First-principles data

formula & space group & case & functional & remark & result \\
\hline
Zn vacancy near the interface of amorphous Al2O3 on ZnO(11-20) & - & 2.3 Å into the ZnO from interface 1 & HISS & one site in one model; a metastable level in HSE06; the same calculation in HSE06 missed its lab check & thermodynamic charge-state transition energy (+1/0) from the valence band top of ZnO 2.11 eV; thermodynamic charge-state transition energy (0/-1) from the valence band top of ZnO 1.36 eV \\
O diffusion along the coincidence interface of Rh(111) with N-terminated wurtzite AlN(000-1) & - & matched at 4:3 surface cells, rotated by 30°, AlN strained by -0.1% and -0.1% & r2SCAN & this method missed its lab check; an idealized interface; metastable, as the host can rebuild around the defect & solute segregation energy from the preferred site in bulk rhodium (negative for binding) -1.32 eV \\
SiH$_{2}$I$_{2}$ adsorbed on Cl-precovered (7.8 nm⁻²) Si-terminated NiSi$_{2}$(111) & - & 1.15 nm² cell & optB88-vdW//rev-vdW-DF2 & the same calculation in rev-vdW-DF2 missed its lab check on clean surfaces & E$_{ads}$ (negative if bound) -0.46 eV; E$_{ads}$ − E$_{ads}$(clean surface), positive if weaker 0.18 eV \\
the reaction CH3CH2I* → C2H5* + I* on Ir(111) precovered with 1.9 hfac per nm² & - & 1.61 nm² cell, hfac: hexafluoroacetylacetonate & optB88-vdW//rev-vdW-DF2 & the same calculation in rev-vdW-DF2 missed its lab check on clean surfaces' barriers; any barrier to entering the layer is left out; further bonds break past the saddle & E$_{a}$,app (from the gas-phase reactant) -0.98 eV \\
bare Pt(111) & - & ordered monolayer of the phosphonic acid C4H11O3P (R-PO(OH)2 → RPO3* + H2, R = butyl), 5 molecules per nm², 1 per cell & BEEF-vdW on rev-vdW-DF2 geometries & not checked against measurements & average reaction energy per adsorbate (uncoated surface and gas as reference, negative = favourable) 0.62 eV; bare-surface work function Φ$_{0}$ 5.92 eV \\
wurtzite GaN & P63mc & As on N's site next to F on N's site, net spin 1 μB at charge +1 and 0 μB at charge 0 & r2SCAN & one charge is never the lowest (negative U); such values missed their lab check & lattice relaxation energy in charge state +1, starting from the relaxed structure of charge state 0 0.87 eV; mean number of phonons emitted (Huang–Rhys factor) on relaxing in charge state +1 from the charge 0 geometry 32; effective phonon energy ħΩ in charge state +1, along the +1/0 configuration coordinate 24 meV; lattice relaxation energy in charge state 0, starting from the relaxed structure of charge state +1 0.95 eV; mean number of phonons emitted (Huang–Rhys factor) on relaxing in charge state 0 from the charge +1 geometry 27; effective phonon energy ħΩ in charge state 0, along the +1/0 configuration coordinate 31 meV \\
pristine Mo(110) & - & band of the antisymmetric Mo-O stretch of O bonded to three Mo (the higher in wavenumber of 2 such; one mode per cell) at the reacting site after the step OH* → O* + H* (earlier: OH is adsorbed alone), 1.1 nm² cell & r2SCAN+rVV10 & such values missed their lab check in r2SCAN+rVV10; the product may have lower forms & harm. freq. 415 cm-1; harmonic freq. (deuterated, H → D) 415 cm-1 \\
As on Ga's site near the interface of Al2O3 on As-terminated GaAs(001) & - & 8.1 Å into the GaAs from interface 2, the lower As-terminated (001) face of GaAs against Al2O3, at a site bonded to 4 As & TASK & one site in one model; the same calculation in HSE06 missed its lab check & effective correlation energy U_eff at charge state +1 0.40 eV \\